r²SCAN+SOC gives BaRuAs$_{2}$ (space group R$\bar{3}$m, #166) (remark: doubtful) a Fermi-surface average of v$_{F}$ of 3.103 10⁵ m/s. BEEF-vdW predicts that CdAg (space group R$\bar{3}$m, #166) (remark: doubtful) has a Fermi-surface average of v$_{F}$ of 12.94 10⁵ m/s. optPBE-vdW predicts that MgLaAl$_{2}$ (space group P4/mmm, #123) (remark: doubtful) has a Fermi-surface average of v$_{F}$ of 5.273 10⁵ m/s. LDA predicts that BaMg (space group Fd$\bar{3}$m, #227) (remark: doubtful) has a Fermi-surface average of v$_{F}$ of 3.422 10⁵ m/s. rMS-RPBEl predicts that Y$_{2}$NiMg (space group P4/mmm, #123) (on the lattice of Y2NiZn) (remark: doubtful) has a Fermi-surface average of v$_{F}$ of 4.008 10⁵ m/s. BLYP predicts that V$_{2}$WRh (space group P4/mmm, #123) (remark: doubtful) has a Fermi-surface average of v$_{F}$ of 2.208 10⁵ m/s. LDA gives Re$_{2}$Al (space group I4/mmm, #139) (remark: doubtful) a Fermi-surface average of v$_{F}$ of 4.821 10⁵ m/s. HSE06 gives ZrGa2In (space group P4/mmm) (remark: doubtful) a Fermi-surface average of v$_{F}$ of 6.860 10⁵ m/s. PBEsol+D3(BJ) gives Al$_{3}$Sn (space group Pm$\bar{3}$m, #221) (remark: doubtful) a Fermi-surface average of v$_{F}$ of 10.62 10⁵ m/s. WC predicts that LaY$_{2}$Sn (space group P4/mmm, #123) (remark: doubtful) has a Fermi-surface average of v$_{F}$ of 2.726 10⁵ m/s. WC gives AlGa2Ge (space group P4/mmm) (remark: doubtful) a Fermi-surface average of v$_{F}$ of 11.63 10⁵ m/s. r²SCAN+D3(BJ)+SOC gives Au3Ge (space group Pm-3m) (remark: doubtful) a Fermi-surface average of v$_{F}$ of 8.673 10⁵ m/s. r²SCAN gives InYAuAg (space group F$\bar{4}$3m, #216) (remark: doubtful) a Fermi-surface average of v$_{F}$ of 8.007 10⁵ m/s. GGA-PBEsol gives LiYAuGa (space group F$\bar{4}$3m, #216) (remark: doubtful) a Fermi-surface average of v$_{F}$ of 6.315 10⁵ m/s. r²SCAN predicts that 4H-copper (remark: doubtful) has a Fermi-surface average of v$_{F}$ of 10.31 10⁵ m/s. r²SCAN predicts that PtAu$_{3}$ (space group C2/m, #12) (+2.4% biaxial strain in the (001) plane, other dimensions held) has a Fermi-surface average of v$_{F}$ of 8.175 10⁵ m/s, a strain energy of 20.31 meV/atom and an average in-plane stress (tensile positive) of 7.502 GPa. r²SCAN+D3(BJ) gives ordered SrGa$_{0.5}$Al$_{0.5}$ (space group R3m, #160) (remark: doubtful) a Fermi-surface average of v$_{F}$ of 3.074 10⁵ m/s. AM05 predicts that HfMg (space group P4/nmm, #129) (on the lattice of HfCd) (remark: doubtful) has a Fermi-surface average of v$_{F}$ of 4.129 10⁵ m/s. vdW-DF2 predicts that HfAu$_{2}$In (space group Fm$\bar{3}$m, #225) (remark: doubtful) has a Fermi-surface average of v$_{F}$ of 7.032 10⁵ m/s. r²SCAN gives W$_{2}$MoPt (space group P4/mmm, #123) (remark: doubtful) a Fermi-surface average of v$_{F}$ of 6.195 10⁵ m/s. r²SCAN predicts that Ba$_{3}$Y (space group Pmm2, #25) (remark: doubtful) has a Fermi-surface average of v$_{F}$ of 2.064 10⁵ m/s. GGA-PBEsol gives W$_{2}$MnRu (space group Fm$\bar{3}$m, #225) (remark: doubtful) a Fermi-surface average of v$_{F}$ of 2.911 10⁵ m/s. GGA-PBEsol gives HfZn$_{3}$ (space group P4/mmm, #123) (remark: doubtful) a Fermi-surface average of v$_{F}$ of 6.612 10⁵ m/s. HSE06 gives HfTaAl$_{2}$ (space group P4/mmm, #123) (remark: doubtful) a Fermi-surface average of v$_{F}$ of 6.803 10⁵ m/s.